Calculated properties

According to HISS, $\mathrm{Mg_{Ge}}$ in α-quartz GeO$_{2}$ (spin-polarized, total moment 4 μB at charge state +2 and 3 μB at charge state +1, not the lowest-energy structure but a metastable one at charge state +1) (remark: it has rearranged away from the named sites; the same atoms are lower as another defect; the spin is unsure) has a ΔQ (+2/+1) of 3.17 amu^½ Å and a maximum atomic displacement between charge states +2 and +1 of 0.24 Å.
According to HISS, a nearest-neighbor $\mathrm{Ca_{Ga}}$–$\mathrm{V_{Ga}}$ pair in β-Ga$_{2}$O$_{3}$ (Ga sites: CN = 4 to O, d$_{avg}$ = 1.84 Å, and CN = 6 to O, d$_{avg}$ = 2.00 Å, M = 1 μB (q = +1), 2 μB (q = 0)) (remark: the same atoms are lower as another defect; the spin is unsure; may be a broken-symmetry spin state) has a ΔQ (+1/0) of 2.73 amu^½ Å and a maximum atomic displacement between charge states +1 and 0 of 0.21 Å.